DFT results

Task: estimate the r2SCAN ΔSCF on r2SCAN+rVV10 geometries result for a surface Ti atom (bonded to 8 Si, and to I of the adsorbate; level with the adsorbate-free surface's top heavy atom; one of 4 alike) beside reacted SiI4 (split into Si (on Si and Ti) and 4 × I (on Ti)) on pristine (001) facet of C54-type TiSi2 (coverage = 0.64/nm2) (remark: its lab check passed, but had no case like this; the thin slab distorts; the surface is metastable, as it has a lower form; its calibration, in a metal, may not carry over; other products may be lower).
Answer: Ti 2p3/2 BE (vs. EF, one-point calibration to experiment) 454.05 eV